Computed values

compound & symmetry & functional & result \\
\hline
WSb₂O₆ & Aea2 & r²SCAN & electric field gradient Vzz at W -25.0 ×10²¹ V/m²; asymmetry parameter of the electric field gradient at W 0.39; electric field gradient Vzz at Sb -38.8 ×10²¹ V/m²; asymmetry parameter of the electric field gradient at Sb 0.53; magnitude of the Sb quadrupole coupling constant 509 MHz; highest nuclear quadrupole resonance frequency of antimony 146 MHz \\
Ga₂BaSiS₆ & P1 & r²SCAN & Bader volume averaged over Ba sites 28.4 Å³; Bader volume averaged over Ga sites 12.3 Å³; Bader volume averaged over Si sites 5.6 Å³; Bader volume averaged over S sites 29.0 Å³ \\